AlGa5Sb6 (#157)
functional: PET-OMat-S+D3(BJ) (machine-learned potential)
VRH shear modulus G: 27.95 GPa
E_Hill: 70.70 GPa
elastic stiffness constant C11: 88.95 GPa
elastic stiffness constant C12: 34.22 GPa
elastic stiffness constant C13: 24.48 GPa
elastic stiffness constant C33: 107.2 GPa

Al2GaIn2Sb5 (#119)
functional: GGA-PBEsol
VRH shear modulus G: 25.57 GPa
E_Hill: 65.26 GPa
elastic stiffness constant C11: 87.68 GPa
elastic stiffness constant C12: 21.35 GPa
elastic stiffness constant C13: 36.96 GPa

CsI2Rb (#123)
functional: GGA-PBEsol
VRH shear modulus G: 7.60 GPa
E_Hill: 19.14 GPa
elastic stiffness constant C11: 26.98 GPa
elastic stiffness constant C12: 6.03 GPa
elastic stiffness constant C13: 6.29 GPa

BIn2OZr4 (#164)
functional: MACE-MPA-0 (machine-learned potential)
VRH shear modulus G: 44.04 GPa
E_Hill: 117.5 GPa
elastic stiffness constant C11: 162.0 GPa
elastic stiffness constant C12: 94.08 GPa
elastic stiffness constant C13: 92.87 GPa
elastic stiffness constant C33: 182.7 GPa

Al3B4GaTa4 (#8)
functional: MACE-MPA-0 (machine-learned potential)
VRH shear modulus G: 111.3 GPa
E_Hill: 284.5 GPa
highest Γ-point phonon frequency of the simulation cell: 704.9 1/cm
energy of mixing ΔE_mix (reference states: TaAlB and TaGaB, both in space group Cmcm): 0.142 meV atom⁻¹
Poisson's ratio from the Hill-averaged bulk and shear moduli: 0.278
longitudinal sound speed in the polycrystalline material: 5.994 km s⁻¹

BrFISc (#160)
functional: vdW-DF-C09
VRH shear modulus G: 18.89 GPa
E_Hill: 49.34 GPa
elastic stiffness constant C11: 105.4 GPa
elastic stiffness constant C12: 54.40 GPa
elastic stiffness constant C13: 15.75 GPa

CaMgO6Pt2 (#146)
functional: MACE-MPA-0+D3(BJ) (machine-learned potential)
VRH shear modulus G: 57.86 GPa
E_Hill: 156.1 GPa
elastic stiffness constant C11: 257.1 GPa
elastic stiffness constant C12: 148.5 GPa
elastic stiffness constant C13: 137.8 GPa
elastic stiffness constant C33: 202.2 GPa

AgCa2Y (#99)
functional: PET-OMAD-S (machine-learned potential)
VRH shear modulus G: 16.85 GPa
E_Hill: 42.61 GPa
elastic stiffness constant C11: 58.18 GPa
elastic stiffness constant C12: 18.07 GPa
elastic stiffness constant C13: 20.21 GPa
elastic stiffness constant C33: 41.11 GPa

PtS4Sn (#74)
functional: GGA-PBEsol
VRH shear modulus G: 28.80 GPa
E_Hill: 71.27 GPa
Poisson's ratio from the Hill-averaged bulk and shear moduli: 0.237
longitudinal sound speed in the polycrystalline material: 3.867 km s⁻¹
aggregate shear-wave velocity VS: 2.269 km s⁻¹

Ru2TiV (#123)
functional: PET-OMAD-S (machine-learned potential)
VRH shear modulus G: 94.68 GPa
E_Hill: 249.7 GPa
highest Γ-point phonon frequency of the simulation cell: 302.9 1/cm
energy of mixing ΔE_mix (reference states: VRu and TiRu, both in space group Pm-3m): 10.75 meV atom⁻¹
Poisson's ratio from the Hill-averaged bulk and shear moduli: 0.319
longitudinal sound speed in the polycrystalline material: 6.222 km s⁻¹

HfS4Sr2 (#139)
functional: PET-OMat-S (machine-learned potential)
VRH shear modulus G: 28.72 GPa
E_Hill: 74.48 GPa
elastic stiffness constant C11: 124.5 GPa
elastic stiffness constant C12: 23.36 GPa
elastic stiffness constant C13: 34.80 GPa
elastic stiffness constant C33: 114.0 GPa

CNNbTa (#44)
functional: MACE-MPA-0 (machine-learned potential)
VRH shear modulus G: 126.7 GPa
E_Hill: 338.2 GPa
Poisson's ratio from the Hill-averaged bulk and shear moduli: 0.335
longitudinal sound speed in the polycrystalline material: 6.810 km s⁻¹
aggregate shear-wave velocity VS: 3.393 km s⁻¹
Debye temperature (elastic): 504.9 K

CsCO3 (R-3c)
functional: GGA-PBEsol
VRH shear modulus G: 3.48 GPa
E_Hill: 9.58 GPa
elastic stiffness constant C11: 21.49 GPa
elastic stiffness constant C12: 10.23 GPa
elastic stiffness constant C13: 10.95 GPa
elastic stiffness constant C33: 12.84 GPa

Al5As3Bi2 (#160)
functional: MACE-MPA-0 (machine-learned potential)
VRH shear modulus G: 22.30 GPa
E_Hill: 59.10 GPa
elastic stiffness constant C11: 87.24 GPa
elastic stiffness constant C12: 39.10 GPa
elastic stiffness constant C13: 37.90 GPa
elastic stiffness constant C33: 103.2 GPa

N5Ta2V3 (#187)
functional: PET-OMat-S (machine-learned potential)
VRH shear modulus G: 230.8 GPa
E_Hill: 562.2 GPa
elastic stiffness constant C11: 637.0 GPa
elastic stiffness constant C12: 164.4 GPa
elastic stiffness constant C13: 150.4 GPa
elastic stiffness constant C33: 801.9 GPa

Mo2O6TiV (#146)
functional: PET-OMat-S (machine-learned potential)
remark: doubtful: the cell is unstable against strain in DFT
VRH shear modulus G: 68.96 GPa
E_Hill: 181.6 GPa
elastic stiffness constant C11: 255.3 GPa
elastic stiffness constant C12: 124.8 GPa
elastic stiffness constant C13: 126.6 GPa
elastic stiffness constant C33: 221.2 GPa